formula  space group  method  ΔE_f [eV per atom]
MoCoSi  P-62m  r²SCAN  -0.35